With HSEsol, we obtain for Ruddlesden-Popper SnBa₂O₄ an enthalpy of formation of -2.51 eV/atom.
Calculations on cubic PbRhMgDy in F-43m with DFT-r2SCAN yield an enthalpy of formation of -0.42 eV/atom.